First-principles data

crystal  space group  case  method  remark  result
Cu3BiO4  P63/mmc  -  rev-vdW-DF2  doubtful  net magnetic moment 0.20 μB/atom
arsenopyrite-type rhodium diantimonide  -  +2.4% uniaxial deformation along [100], cell otherwise fixed  PBEsol  -  energy relative to the unstrained cell 7.334 meV/atom; uniaxial stress, positive in tension 4.618 GPa